Relaxed structures from a DFT study of Hf(CH3NCH2)(N(CH3)2)2Cp adsorbed on Hf/N-terminated HfN(100)

They can include metastable forms and reference structures, such as a clean host or a free molecule. Learned potentials proposed many of the starting structures, and made any amorphous part.

A slab (C11H22Hf61N63), relaxed in rev-vdW-DF2 with the first 60 atoms held:
157
Lattice="13.205 0 0 -6.2141 11.6514 0 0 0 27.5" pbc="T T F"
N 0.01 0 6
Hf 8.166 0.388 6
N 3.117 0.777 6
Hf 11.273 1.165 6
N 6.224 1.554 6
Hf 1.175 1.942 6
N 9.331 2.33 6
Hf 4.282 2.719 6
N -0.767 3.107 6
Hf 7.389 3.495 6
N 2.34 3.884 6
Hf 10.496 4.272 6
N 5.447 4.661 6
Hf 0.398 5.049 6
N 8.554 5.437 6
Hf 3.505 5.826 6
N -1.544 6.214 6
Hf 6.613 6.603 6
N 1.563 6.991 6
Hf -3.485 7.379 6
N 4.671 7.768 6
Hf -0.378 8.156 6
N 7.778 8.544 6
Hf 2.729 8.933 6
N -2.32 9.321 6
Hf 5.836 9.71 6
N 0.787 10.098 6
Hf -4.262 10.486 6
N 3.894 10.875 6
Hf -1.155 11.263 6
Hf 0.01 0 8.265
N 8.166 0.388 8.265
Hf 3.117 0.777 8.265
N 11.273 1.165 8.265
Hf 6.224 1.554 8.265
N 1.175 1.942 8.265
Hf 9.331 2.33 8.265
N 4.282 2.719 8.265
Hf -0.767 3.107 8.265
N 7.389 3.495 8.265
Hf 2.34 3.884 8.265
N 10.496 4.272 8.265
Hf 5.447 4.661 8.265
N 0.398 5.049 8.265
Hf 8.554 5.437 8.265
N 3.505 5.826 8.265
Hf -1.544 6.214 8.265
N 6.613 6.603 8.265
Hf 1.563 6.991 8.265
N -3.485 7.379 8.265
Hf 4.671 7.768 8.265
N -0.378 8.156 8.265
Hf 7.778 8.544 8.265
N 2.729 8.933 8.265
Hf -2.32 9.321 8.265
N 5.836 9.71 8.265
Hf 0.787 10.098 8.265
N -4.262 10.486 8.265
Hf 3.894 10.875 8.265
N -1.155 11.263 8.265
Hf 8.167 0.385 10.53
Hf 11.304 1.174 10.529
Hf 4.256 2.713 10.527
Hf 7.384 3.497 10.532
Hf 10.509 4.262 10.527
Hf 0.403 5.016 10.525
Hf 3.494 5.806 10.526
Hf 6.612 6.601 10.528
Hf -3.491 7.377 10.528
Hf -0.374 8.153 10.525
Hf 2.729 8.933 10.524
Hf 5.849 9.73 10.528
Hf -4.272 10.512 10.53
Hf -1.168 11.272 10.531
N 0.013 0.002 10.563
N 3.109 0.782 10.58
N 6.218 1.557 10.568
N 9.337 2.327 10.571
N -0.768 3.107 10.572
N 2.341 3.882 10.554
N 5.44 4.655 10.564
N 8.557 5.432 10.567
N -1.539 6.207 10.568
N 1.562 6.979 10.567
N 4.67 7.768 10.574
N 7.779 8.553 10.563
N -2.326 9.325 10.565
N 0.781 10.1 10.562
N 3.902 10.881 10.568
Hf 1.173 1.943 10.666
Hf 6.232 1.553 12.716
Hf 9.315 2.329 12.711
Hf 5.455 4.662 12.714
Hf 8.549 5.438 12.717
Hf -1.552 6.223 12.708
Hf 1.56 7.002 12.71
Hf 4.671 7.767 12.709
Hf 7.78 8.53 12.709
Hf -2.311 9.297 12.702
Hf 0.791 10.092 12.71
Hf 3.881 10.871 12.713
Hf 3.167 0.759 12.82
N 11.247 1.159 12.798
N 4.302 2.719 12.795
Hf 2.35 3.908 12.846
N 10.48 4.279 12.823
N 0.391 5.077 12.789
N 3.514 5.844 12.81
N 5.828 9.694 12.819
N -4.25 10.464 12.807
N -1.135 11.238 12.811
N 8.166 0.385 12.865
Hf -0.794 3.125 12.867
N 7.386 3.495 12.865
N 6.608 6.604 12.861
N -3.487 7.375 12.863
N -0.377 8.151 12.859
N 2.732 8.93 12.856
Hf 6.989 11.63 12.866
N 1.183 1.941 12.958
H -3.198 11.156 15.004
H 5.518 0.371 15.144
N 2.403 3.958 15.135
Hf 1.104 2.042 15.172
N 6.991 11.565 15.154
H 11.171 2.874 15.303
H 4.356 3.135 15.283
C -0.989 3.279 15.3
H -1.114 4.393 15.302
H 4.291 4.942 15.257
H -4.679 10.081 15.307
H 11.34 0.931 15.376
H 0.684 5.201 15.383
H 2.255 6.065 15.432
H 6.851 9.455 15.403
C 3.306 0.426 15.528
H 5.023 10.797 15.472
C 3.788 4.009 15.615
C 11.857 0.037 15.738
C 1.723 5.125 15.72
C 7.521 10.3 15.683
C 4.697 0.71 15.778
N -0.23 2.822 16.437
C 2.599 0.88 16.726
H 3.831 4.042 16.72
H 11.895 0.075 16.844
H 1.734 5.083 16.826
H 7.566 10.3 16.791
C 4.824 1.353 17.012
H 1.634 0.497 17.073
H 5.752 1.728 17.441
C 3.546 1.46 17.594
C -0.734 3.123 17.748
H 11.464 2.683 17.904
H -0.835 4.217 17.899
H -0.058 2.727 18.522
H 3.319 1.902 18.563

A slab (C11H22Hf61N63), relaxed in rev-vdW-DF2 with the first 60 atoms held:
157
Lattice="13.205 0 0 -6.2141 11.6514 0 0 0 27.5" pbc="T T F"
N 0.01 0 6
Hf 8.166 0.388 6
N 3.117 0.777 6
Hf 11.273 1.165 6
N 6.224 1.554 6
Hf 1.175 1.942 6
N 9.331 2.33 6
Hf 4.282 2.719 6
N -0.767 3.107 6
Hf 7.389 3.495 6
N 2.34 3.884 6
Hf 10.496 4.272 6
N 5.447 4.661 6
Hf 0.398 5.049 6
N 8.554 5.437 6
Hf 3.505 5.826 6
N -1.544 6.214 6
Hf 6.613 6.603 6
N 1.563 6.991 6
Hf -3.485 7.379 6
N 4.671 7.768 6
Hf -0.378 8.156 6
N 7.778 8.544 6
Hf 2.729 8.933 6
N -2.32 9.321 6
Hf 5.836 9.71 6
N 0.787 10.098 6
Hf -4.262 10.486 6
N 3.894 10.875 6
Hf -1.155 11.263 6
Hf 0.01 0 8.265
N 8.166 0.388 8.265
Hf 3.117 0.777 8.265
N 11.273 1.165 8.265
Hf 6.224 1.554 8.265
N 1.175 1.942 8.265
Hf 9.331 2.33 8.265
N 4.282 2.719 8.265
Hf -0.767 3.107 8.265
N 7.389 3.495 8.265
Hf 2.34 3.884 8.265
N 10.496 4.272 8.265
Hf 5.447 4.661 8.265
N 0.398 5.049 8.265
Hf 8.554 5.437 8.265
N 3.505 5.826 8.265
Hf -1.544 6.214 8.265
N 6.613 6.603 8.265
Hf 1.563 6.991 8.265
N -3.485 7.379 8.265
Hf 4.671 7.768 8.265
N -0.378 8.156 8.265
Hf 7.778 8.544 8.265
N 2.729 8.933 8.265
Hf -2.32 9.321 8.265
N 5.836 9.71 8.265
Hf 0.787 10.098 8.265
N -4.262 10.486 8.265
Hf 3.894 10.875 8.265
N -1.155 11.263 8.265
Hf 8.174 0.361 10.542
Hf 11.262 1.148 10.532
Hf 1.17 1.938 10.521
Hf 4.279 2.715 10.527
Hf 7.393 3.496 10.526
Hf 10.498 4.275 10.524
Hf 0.41 5.071 10.54
Hf 3.496 5.855 10.508
Hf 6.596 6.614 10.538
Hf -3.482 7.375 10.528
Hf -0.347 8.162 10.537
Hf 5.802 9.703 10.53
Hf -4.266 10.483 10.531
Hf -1.142 11.253 10.523
N 3.12 0.77 10.562
N 6.228 1.549 10.555
N 9.33 2.323 10.563
N -0.767 3.108 10.574
N 2.342 3.893 10.564
N 5.438 4.666 10.562
N 8.549 5.441 10.564
N -1.533 6.221 10.574
N 1.571 6.994 10.598
N 4.663 7.769 10.584
N 7.766 8.545 10.57
Hf 2.724 8.944 10.623
N -2.313 9.319 10.555
N 0.784 10.1 10.561
N 3.893 10.875 10.572
N 6.991 11.644 10.555
Hf 3.108 0.774 12.706
Hf 6.216 1.565 12.699
Hf 9.328 2.348 12.706
Hf -0.762 3.109 12.714
Hf 2.338 3.863 12.706
Hf 5.454 4.648 12.698
Hf 8.552 5.436 12.718
N 3.501 5.778 12.706
Hf -1.549 6.21 12.72
Hf 7.785 8.538 12.712
Hf -2.334 9.315 12.703
Hf -6.195 11.647 12.705
N 8.162 0.423 12.834
N 11.284 1.177 12.821
Hf 4.674 7.79 12.847
N -0.386 8.143 12.808
N 5.847 9.704 12.793
Hf 0.762 10.117 12.831
N -1.178 11.271 12.798
N 1.17 1.94 12.854
N 4.277 2.714 12.857
N 7.388 3.497 12.859
N 10.499 4.275 12.852
N 0.409 5.047 12.856
N 6.607 6.594 12.857
Hf 1.595 6.999 12.882
N -3.483 7.375 12.862
N -4.267 10.48 12.863
Hf 3.896 10.886 12.865
N 2.705 8.977 13.037
H 4.423 6.377 14.632
N 2.44 7.025 15.107
C 3.905 7.227 15.135
H -1.575 9.676 15.067
N 0.516 10.116 15.142
H 5.477 0.18 15.227
H 7.23 0.533 15.169
H 10.731 1.233 15.233
N 4.154 10.786 15.202
H 6.253 11.216 15.151
H 2.331 4.922 15.332
H -0.504 8.251 15.312
H 5.834 9.482 15.343
H 9.035 0.774 15.557
Hf 2.553 9.171 15.566
C -0.638 9.31 15.565
C 5.53 10.499 15.619
C 0.26 11.502 15.584
C 10.08 0.486 15.729
H 0.864 5.806 15.841
C 1.967 5.85 15.832
H 4.328 7.165 16.152
H -0.849 9.399 16.645
H 5.659 10.64 16.708
H 0.266 11.62 16.682
H 10.286 0.557 16.812
H 2.334 5.795 16.872
H 0.815 7.496 17.798
C 1.576 8.271 17.837
H 3.485 7.113 17.93
C 2.978 8.071 17.898
C 3.61 9.33 17.939
C 1.35 9.662 17.9
H 0.382 10.145 17.944
C 2.593 10.323 17.937
H 4.68 9.495 18.016
H 2.731 11.395 18.025

A slab (C11H22Hf61N63), relaxed in rev-vdW-DF2 with the first 60 atoms held:
157
Lattice="13.205 0 0 -6.2141 11.6514 0 0 0 27.5" pbc="T T F"
N 0.01 0 6
Hf 8.166 0.388 6
N 3.117 0.777 6
Hf 11.273 1.165 6
N 6.224 1.554 6
Hf 1.175 1.942 6
N 9.331 2.33 6
Hf 4.282 2.719 6
N -0.767 3.107 6
Hf 7.389 3.495 6
N 2.34 3.884 6
Hf 10.496 4.272 6
N 5.447 4.661 6
Hf 0.398 5.049 6
N 8.554 5.437 6
Hf 3.505 5.826 6
N -1.544 6.214 6
Hf 6.613 6.603 6
N 1.563 6.991 6
Hf -3.485 7.379 6
N 4.671 7.768 6
Hf -0.378 8.156 6
N 7.778 8.544 6
Hf 2.729 8.933 6
N -2.32 9.321 6
Hf 5.836 9.71 6
N 0.787 10.098 6
Hf -4.262 10.486 6
N 3.894 10.875 6
Hf -1.155 11.263 6
Hf 0.01 0 8.265
N 8.166 0.388 8.265
Hf 3.117 0.777 8.265
N 11.273 1.165 8.265
Hf 6.224 1.554 8.265
N 1.175 1.942 8.265
Hf 9.331 2.33 8.265
N 4.282 2.719 8.265
Hf -0.767 3.107 8.265
N 7.389 3.495 8.265
Hf 2.34 3.884 8.265
N 10.496 4.272 8.265
Hf 5.447 4.661 8.265
N 0.398 5.049 8.265
Hf 8.554 5.437 8.265
N 3.505 5.826 8.265
Hf -1.544 6.214 8.265
N 6.613 6.603 8.265
Hf 1.563 6.991 8.265
N -3.485 7.379 8.265
Hf 4.671 7.768 8.265
N -0.378 8.156 8.265
Hf 7.778 8.544 8.265
N 2.729 8.933 8.265
Hf -2.32 9.321 8.265
N 5.836 9.71 8.265
Hf 0.787 10.098 8.265
N -4.262 10.486 8.265
Hf 3.894 10.875 8.265
N -1.155 11.263 8.265
Hf 8.151 0.397 10.524
Hf 11.277 1.164 10.527
N 6.23 1.549 10.544
Hf 1.212 1.954 10.532
Hf 7.366 3.485 10.534
Hf 10.494 4.272 10.53
Hf 0.412 5.04 10.507
Hf 3.501 5.798 10.539
Hf 6.604 6.592 10.539
Hf -3.489 7.384 10.517
Hf -0.383 8.158 10.528
Hf 2.732 8.929 10.527
Hf 5.838 9.71 10.522
Hf -4.247 10.513 10.534
Hf -1.167 11.297 10.529
N 0.02 0.01 10.569
N 3.117 0.78 10.572
N 9.325 2.331 10.557
N -0.756 3.105 10.567
N 2.338 3.885 10.6
N 5.439 4.653 10.572
N 8.549 5.434 10.56
N -1.54 6.212 10.565
N 1.565 6.985 10.556
N 4.668 7.759 10.566
N 7.78 8.552 10.578
N -2.319 9.334 10.568
N 0.78 10.105 10.565
N 3.889 10.878 10.563
Hf 4.282 2.706 10.678
Hf 9.337 2.334 12.703
Hf -0.798 3.101 12.714
N 0.359 5.071 12.733
Hf 8.575 5.442 12.704
Hf -1.55 6.22 12.707
Hf 1.554 7.011 12.7
Hf 4.666 7.784 12.711
Hf 7.777 8.545 12.72
Hf -2.321 9.313 12.711
Hf 0.789 10.084 12.707
Hf 3.901 10.871 12.708
Hf -6.21 11.649 12.711
N 8.187 0.37 12.789
Hf 6.253 1.528 12.828
N 1.156 1.938 12.796
N 7.417 3.503 12.826
Hf 5.476 4.693 12.762
N 3.493 5.844 12.834
N -3.487 7.386 12.847
N 5.838 9.711 12.85
N -4.266 10.481 12.831
N -1.147 11.24 12.796
Hf 3.129 0.773 12.878
N 11.271 1.159 12.862
Hf 2.285 3.904 12.935
N 10.497 4.278 12.862
N 6.621 6.617 12.854
N -0.383 8.153 12.863
N 2.732 8.937 12.862
N 4.295 2.749 13.066
N 6.376 1.351 15.145
N 1.701 4.048 15.052
H 6.466 5.382 15.082
H 1.996 6.162 15.127
H 1.903 0.489 15.225
H 8.47 1.02 15.176
H 7.984 2.753 15.217
H -0.322 3.366 15.225
C 3.018 0.569 15.298
Hf 4.49 2.622 15.32
H 0.294 5.622 15.296
H 3.822 5.727 15.343
H 0.808 10.978 15.337
H 0.951 2.095 15.351
H -2.855 11.16 15.404
H -0.969 11.205 15.358
C 1.351 5.365 15.549
C 7.729 1.744 15.573
C 0.731 3.135 15.602
C -0.024 11.644 15.681
C 5.812 4.83 15.765
C 4.421 5.065 15.956
N 3.4 1.37 16.431
H 7.833 1.721 16.676
H 0.637 3.223 16.706
H 1.435 5.454 16.653
C 6.242 3.962 16.803
H 0.018 11.64 16.788
H 7.262 3.651 16.986
C 3.998 4.314 17.083
H 2.988 4.254 17.475
C 5.133 3.641 17.608
H 1.777 0.932 17.703
C 2.884 0.979 17.715
H -2.97 11.62 17.998
H 3.192 1.687 18.499
H 5.149 2.987 18.477

A slab (C11H22Hf61N63), relaxed in rev-vdW-DF2 with the first 60 atoms held:
157
Lattice="13.205 0 0 -6.2141 11.6514 0 0 0 27.5" pbc="T T F"
N 0.01 0 6
Hf 8.166 0.388 6
N 3.117 0.777 6
Hf 11.273 1.165 6
N 6.224 1.554 6
Hf 1.175 1.942 6
N 9.331 2.33 6
Hf 4.282 2.719 6
N -0.767 3.107 6
Hf 7.389 3.495 6
N 2.34 3.884 6
Hf 10.496 4.272 6
N 5.447 4.661 6
Hf 0.398 5.049 6
N 8.554 5.437 6
Hf 3.505 5.826 6
N -1.544 6.214 6
Hf 6.613 6.603 6
N 1.563 6.991 6
Hf -3.485 7.379 6
N 4.671 7.768 6
Hf -0.378 8.156 6
N 7.778 8.544 6
Hf 2.729 8.933 6
N -2.32 9.321 6
Hf 5.836 9.71 6
N 0.787 10.098 6
Hf -4.262 10.486 6
N 3.894 10.875 6
Hf -1.155 11.263 6
Hf 0.01 0 8.265
N 8.166 0.388 8.265
Hf 3.117 0.777 8.265
N 11.273 1.165 8.265
Hf 6.224 1.554 8.265
N 1.175 1.942 8.265
Hf 9.331 2.33 8.265
N 4.282 2.719 8.265
Hf -0.767 3.107 8.265
N 7.389 3.495 8.265
Hf 2.34 3.884 8.265
N 10.496 4.272 8.265
Hf 5.447 4.661 8.265
N 0.398 5.049 8.265
Hf 8.554 5.437 8.265
N 3.505 5.826 8.265
Hf -1.544 6.214 8.265
N 6.613 6.603 8.265
Hf 1.563 6.991 8.265
N -3.485 7.379 8.265
Hf 4.671 7.768 8.265
N -0.378 8.156 8.265
Hf 7.778 8.544 8.265
N 2.729 8.933 8.265
Hf -2.32 9.321 8.265
N 5.836 9.71 8.265
Hf 0.787 10.098 8.265
N -4.262 10.486 8.265
Hf 3.894 10.875 8.265
N -1.155 11.263 8.265
Hf 8.164 0.384 10.524
Hf 11.279 1.167 10.527
Hf 1.175 1.948 10.523
Hf 4.295 2.744 10.531
Hf 7.382 3.527 10.508
Hf 10.48 4.283 10.54
Hf 0.398 5.045 10.528
Hf 3.537 5.834 10.531
Hf -3.515 7.367 10.536
Hf -0.384 8.157 10.531
N 7.778 8.543 10.546
Hf 2.745 8.923 10.532
Hf 5.839 9.681 10.537
Hf -4.273 10.465 10.531
Hf -1.156 11.26 10.523
N 3.117 0.778 10.569
N 6.228 1.564 10.562
N 9.323 2.335 10.567
N -0.773 3.113 10.563
N 2.349 3.893 10.569
N 5.459 4.67 10.584
N 8.547 5.434 10.602
N -1.554 6.215 10.576
N 1.569 6.989 10.566
N 4.666 7.77 10.563
N -2.329 9.314 10.556
N 0.792 10.092 10.565
N 3.9 10.872 10.562
N -6.204 11.644 10.561
Hf 6.609 6.617 10.66
Hf 0.008 0.023 12.705
Hf 3.125 0.782 12.707
Hf 6.227 1.538 12.699
Hf 9.341 2.313 12.704
Hf -0.767 3.106 12.715
N 7.41 3.452 12.706
Hf 2.33 3.881 12.711
Hf -1.539 6.213 12.718
Hf 1.55 6.985 12.71
Hf -2.308 9.323 12.71
Hf 0.781 10.096 12.711
Hf 3.888 10.885 12.704
N 3.491 5.816 12.806
N -3.467 7.373 12.805
Hf 7.8 8.596 12.818
N 2.705 8.941 12.828
N 5.826 9.751 12.819
N -4.241 10.522 12.808
N -1.156 11.267 12.85
N 8.162 0.386 12.856
N 11.273 1.166 12.863
N 1.179 1.947 12.855
N 4.289 2.718 12.853
N 10.489 4.263 12.863
Hf 5.43 4.66 12.871
N 0.397 5.046 12.862
Hf 8.539 5.416 12.895
Hf 4.641 7.776 12.855
N -0.383 8.15 12.865
N 6.611 6.646 12.977
H 6.421 3.417 14.857
C 6.381 4.5 15.109
N 7.754 5.075 15.094
H -3.15 9.304 15.092
Hf 6.682 6.957 15.242
N 4.535 7.592 15.179
N 8.001 8.716 15.163
H -3.428 7.541 15.345
H 4.804 9.708 15.258
H 6.56 10.279 15.317
H 3.754 5.624 15.393
H 2.515 6.915 15.371
H -4.938 10.816 15.373
H 3.126 9.153 15.49
H 8.869 3.362 15.643
C -3.808 8.541 15.59
C 3.544 6.649 15.718
C 4.185 8.926 15.721
C 7.56 10.022 15.692
C 8.685 4.401 15.998
H 9.657 4.92 16.026
H 5.961 4.494 16.134
H -3.704 8.712 16.672
H 3.518 6.678 16.821
H 4.331 8.982 16.812
H 7.526 10.011 16.795
H 8.292 4.324 17.027
H 6.394 5.481 17.653
C 6.661 6.539 17.683
H 8.918 6.445 17.76
C 8.002 6.996 17.961
C 5.78 7.527 18.249
H 4.699 7.439 18.318
C 7.919 8.229 18.609
C 6.547 8.559 18.782
H -4.443 8.84 18.935
H 6.164 9.462 19.258
